V-Ru compound VRu, film, in (110) orientation,, film thickness ~8 Å / HSE06 / calculated band gap 0.00 eV
Zr-Ru-Ni-Ga compound Zr3Ru2NiGa3 in P-62m, (10-10) slab, 6.1-Å-thick slab / PBEsol / calculated band gap 0.00 eV